{"formula": "ThPtGa", "sg": "P-62m", "xc": "anisotropic Eliashberg theory in r²SCAN", "anisotropic Eliashberg Tc (r2SCAN) [K]": 0.0}
{"formula": "Cu3Ga", "sg": "I4/mmm", "xc": "anisotropic Eliashberg theory in r²SCAN", "anisotropic Eliashberg Tc (r2SCAN) [K]": 0.0}
{"formula": "AcGe3", "sg": "P63/mmc", "xc": "anisotropic Eliashberg theory in r²SCAN", "anisotropic Eliashberg Tc (r2SCAN) [K]": 4.5}
{"formula": "HfSb", "sg": "Cmcm", "xc": "anisotropic Eliashberg theory in r²SCAN", "anisotropic Eliashberg Tc (r2SCAN) [K]": 0.3}
{"formula": "kotulskite (palladium monotelluride)", "sg": "P63/mmc", "xc": "anisotropic Eliashberg theory in r²SCAN", "anisotropic Eliashberg Tc (r2SCAN) [K]": 6.0, "experimental value": "superconducting temperature 3.85 K (B8_1)"}
{"formula": "SmPtGe", "sg": "Pnma", "xc": "anisotropic Eliashberg theory in r²SCAN", "anisotropic Eliashberg Tc (r2SCAN) [K]": 1.9}
{"formula": "LaNbSi3", "sg": "P63/mmc", "xc": "anisotropic Eliashberg theory in r²SCAN", "anisotropic Eliashberg Tc (r2SCAN) [K]": 6.6}
{"formula": "BiSc3Se2", "sg": "C2/c", "xc": "anisotropic Eliashberg theory in r²SCAN", "anisotropic Eliashberg Tc (r2SCAN) [K]": 1.8}
{"formula": "Ti4SiC2", "sg": "Cmcm", "xc": "anisotropic Eliashberg theory in r²SCAN", "anisotropic Eliashberg Tc (r2SCAN) [K]": 0.0}
{"formula": "Ti4CN3", "sg": "Pm-3m", "xc": "anisotropic Eliashberg theory in r²SCAN", "anisotropic Eliashberg Tc (r2SCAN) [K]": 6.2}